Calculated properties

TiSn3S3Se5 (Pm, no. 6), 2D sheet, 1 monolayer; HSE06+D3 (remark: doubtful); conduction band minimum below the vacuum level: 5.74 eV
Mo3Cu (Pm-3n, no. 223); EAM (force field); compression modulus: 198 GPa
LuSeO3Cl (Pnma), (010) surface, 3.4 Å film; r2SCAN; ionization energy: 7.42 eV
Ra2AuO3 (Immm); r2SCAN+SOC; calculated bandgap energy: 0.00 eV
PtPdTe2Se2 (P21/c), (010) surface, 6.5 Å film; LDA (remark: doubtful: it includes the strain energy of another functional's geometry); γ_surf: 0.73 J/m^2
TeAsI (P2_1/m, no. 11); MACE-MPA-0+D3(BJ) (machine-learned potential); cell volume per atom: 32.0 Å³ per atom
Mg3Sc3Pd2Au (P-62m), (10-10) surface, 12.4 Å film; HSE06; electron work function: 3.49 eV
Cd3SeTe2 (P2, no. 3), neutral vacancy on the tellurium sublattice (V_{Te}) (site 3 of 3), 24-atom cell, chemical potentials of the pure elements; PET-OMat-S+D3(BJ) (machine-learned potential); E_form: 2.29 eV